gold silver sulfide (AuAg2S2) (C2/m, no. 12) was studied in HSE06, where its calculated bandgap energy equals 0.00 eV. As measured, Mn5Ge3 (P63/mcm) has a saturation moment per atom of 1.56 μB (D8_8, 0 K). hexagonal Mn5Ge3 (P63/mcm, no. 193) was studied in TM, where its total magnetic moment per atom equals 1.65 Bohr magnetons per atom. Within MACE-MPA-0 (machine-learned potential), Si7C (Pm, no. 6) (ε_biax = +3% in the (100) plane) is found to have a cell volume per atom of 18.6 Å³ per atom. Within r²SCAN, Au2InSb (Pm) is found to have an average DOS within approximately ±0.4 eV of the Fermi level of 0.388 states/eV per atom.